Simulation summary

Task: estimate the DFT (r2SCAN) result for the (10-1) surface of Ti5WC6 (C2/m).
Answer: work function 4.0 eV

Task: estimate the DFT (r2SCAN) result for a (121)-oriented surface of Pt3Cd2 (P4/m).
Answer: work function 4.8 eV

Q: What does r2SCAN, against HSE06's band edges give for interstitial P in Ga7AlO12 (P-1)?
A: The defect's donor level, below the conduction-band bottom is 1.14 eV, the defect's acceptor level, above the valence-band top is 3.24 eV and the defect's deepest level, from the nearer band edge is 2.07 eV.

Q: What does r2SCAN+rVV10 give for triclinic WO3?
A: The depth of the self-trapped hole's level is 1.40 eV and the hole self-trapping energy is 0.46 eV.

Q: What does DFT (r2SCAN) give for CuCd2InS4 (Pmn21)?
A: The energy of formation is -0.7 eV per atom.

Task: estimate the DFT (r2SCAN) result for the (100) surface of ScO (Fm-3m) (remark: on (100), next to Sc).
Answer: barrier to splitting adsorbed CH4 in r2SCAN 0.83 eV, barrier to splitting gaseous CH4 in r2SCAN 0.739 eV, energy of CH4's fragments side by side in r2SCAN -0.94 eV and transition-state energy for splitting CH4 in r2SCAN 0.74 eV

Q: What does DFT (r2SCAN) give for Mg3Au2Sn (P4/mmm)?
A: The energy of formation is -0.4 eV per atom.

Q: What does hybrid DFT (HSE06) give for Li2Sn(OH)6 (P21/c)?
A: The net moment is 0.0 μB per atom.

Task: estimate the r2SCAN+rVV10 result for Sr3Zn2Sb4 (C2/m).
Answer: bulk modulus 42 GPa

Task: estimate the DFT (r2SCAN) result for Y7MgZr8N16 (P-1).
Answer: volume 13 Å³ per atom

Q: What does DFT (r2SCAN) give for the (010) surface of Ba7In3O2 (Cmmm) (remark: on the BaIn side of (010), next to Ba)?
A: The barrier to splitting gaseous H2 in r2SCAN is 0.179 eV.

Task: estimate the band alignment in G0W0 (on r2SCAN's bands) result for a (100)-oriented surface of cubic pyrochlore Sc2Ge2O7 (remark: a learned potential puts a cut that couldn't be used 0.37 J/m² lower).
Answer: ionisation energy by G0W0 9.04 eV and electron affinity by G0W0 at the most stable face 2.58 eV